DFT results

- PtSe₂ monolayer supported on a polar α-In₂Se₃-like In₂Te₃ monolayer, 2×2 on √3×√3 cells, rotated by 30°, the polar layer strained to fit, the polar layer's dipole towards PtSe2, which lies on its fourfold side: rev-vdW-DF2 (remark: not checked against measurements) conduction band offset of PtSe₂ relative to the polar layer -0.353 eV, vacuum-aligned CBM of PtSe₂ (vacuum reference below the polar layer) -5.200 eV